Computed values

TiCrO4 in Cmmm, (010)-oriented surface, 9.7 Å film; WC; density of states within about 0.2 eV of the Fermi level 0.304 states/eV per atom; spin polarisation near the Fermi level 100 %; largest spin moment on one atom 2.484 μB
W2Mo in P-3m1; LDA; density of states within about 0.2 eV of the Fermi level 0.505 states/eV per atom; mean Fermi velocity 7.975 10⁵ m/s
ordered Ta0.5Nb0.5N in P-6m2, (11-20)-oriented surface, 8.9 Å film; GGA-PBE; density of states within about 0.2 eV of the Fermi level 0.359 states/eV per atom
NiSi2P3, film, in (010) orientation,, about 11 Å thick (on the ordered crystal's own axes); LDA; density of states within about 0.2 eV of the Fermi level 0.433 states/eV per atom
Ta2NbGe6 in C222; AM05; density of states within about 0.2 eV of the Fermi level 0.389 states/eV per atom
LuNi2B2C in I4/mmm, (100)-oriented surface, 3.4 Å film; r²SCAN; density of states within about 0.2 eV of the Fermi level 0.560 states/eV per atom
Mn3Al in Fm-3m; GGA-PBE (remark: not the ground state; doubtful: the run may have ended in a false, metastable or unconverged electronic or spin state); density of states within about 0.2 eV of the Fermi level 1.345 states/eV per atom; mean Fermi velocity 1.539 10⁵ m/s; spin polarisation near the Fermi level 23.04 %; largest spin moment on one atom 0.978 μB
RuCoGeSi in P21, (001)-oriented surface, 14.1 Å film; GGA-PBEsol; density of states within about 0.2 eV of the Fermi level 0.666 states/eV per atom; spin polarisation near the Fermi level -14.64 %; largest spin moment on one atom 0.829 μB
LaRu2Si2 in I4/mmm, (100)-oriented surface, 4.2 Å film; GGA-PBEsol; density of states within about 0.2 eV of the Fermi level 0.804 states/eV per atom
PtSeTe in P3m1; GGA-PBEsol; density of states within about 0.2 eV of the Fermi level 0.334 states/eV per atom; mean Fermi velocity 5.462 10⁵ m/s
PtCu5 in P-3m1, (10-10)-oriented surface, 6.8 Å film; r²SCAN; density of states within about 0.2 eV of the Fermi level 0.360 states/eV per atom
In, film, in (100) orientation,, about 8 Å thick; LDA (remark: doubtful); density of states within about 0.2 eV of the Fermi level 0.374 states/eV per atom
ordered TiGe0.5Si1.5 in P2/c, (010)-oriented surface, 8.3 Å film; GGA-PBE; density of states within about 0.2 eV of the Fermi level 0.565 states/eV per atom
Th2Al in I4/mcm, (101) surface, 6.7 Å film; r²SCAN; density of states within about 0.2 eV of the Fermi level 1.305 states/eV per atom
MoCo2B4 in Immm, (001)-oriented surface, 12.3 Å film; LDA; density of states within about 0.2 eV of the Fermi level 0.406 states/eV per atom
HfW in Pm-3m, (110)-oriented surface, 9.3 Å film; GGA-PBEsol; density of states within about 0.2 eV of the Fermi level 1.387 states/eV per atom